DFT results

According to r2SCAN + one-dimensional multiphonon theory with HSE06 coupling, an interstitial tungsten atom in monoclinic hafnia in P2_1/c (M_tot = 1 μ_B at q = +1, M_tot = 0 μ_B at q = 0) (remark: the spin is unsure; other routes probably dominate; such values missed their lab check badly, and real capture can be far faster) has a direct multiphonon capture cross-section at 300 K (electron capture at charge +1) of 2.5e-14 cm².

According to r2SCAN + one-dimensional multiphonon theory with HSE06 coupling, an interstitial hydrogen atom adjacent to manganese substituting for gallium in wurtzite gallium(III) nitride in P6_3mc (M_tot = 4 μ_B at q = +1, M_tot = 5 μ_B at q = 0) (remark: other routes probably dominate; such values missed their lab check badly, and real capture can be far faster) has a direct multiphonon capture cross-section at 300 K (electron capture at charge +1) of 1.4e-16 cm².